When NiAl (110)/monolayer HfS2 is calculated with r2SCAN+rVV10, the unrelaxed interfacial cleavage energy is 0.614 J/m^2, the equilibrium interlayer distance deq is 2.37 Å, the work function Φ of the contact is 4.89 eV and the change in E_vac after adding the 2D layer is 0.0962 eV.
We ran DFT (r2SCAN) on InGaP2 (110) with a ZrC overlayer and found that its interfacial energy σ is 0.498 J/m^2.